DFT results

When Hf2CN4 (P-3m1) (under biaxial strain of +1% in the (0001) plane) is calculated with SCAN+rVV10, the conduction-band effective mass is 0.94 m0. We ran r2SCAN meta-GGA on Tl5Br4I (C2/m) (+3% biaxial strain in the (001) plane) and found that its conduction-band effective mass is 0.35 m0. We ran r2SCAN meta-GGA on pseudobrookite-type MgTi2O5 (under biaxial strain of -0.8% in the (010) plane) (remark: doubtful) and found that its conduction-band effective mass is 1.99 m0. We ran r2SCAN meta-GGA on zircon-type GdVO4 (uniaxially strained by +1% along [110]) and found that its conduction-band effective mass is 1.09 m0.